compound  case  method  remark  lower limit of log10 of the uptake rate on Mo(110) over that on hydroxylated cristobalite (250 °C)  upper limit of log10 of the uptake rate on Mo(110) over that on hydroxylated cristobalite (250 °C)
bare Mo(110) versus α-cristobalite SiO2(101) with 4.9 single silanols per nm²  initial uptake of MoOCl4 with no inhibitor, precursor gas at 10 Pa  transition-state theory on r2SCAN+rVV10 (no better than guessing on published processes)  this method missed its lab check on sticking probabilities; first steps on ideal surfaces, not a film's selectivity; the limits are for a further step that takes 1 s or no time; this approach missed its lab check on selectivity; uptake on Mo(110) may be too high; uptake on hydroxylated cristobalite may be too low  1.5  2.7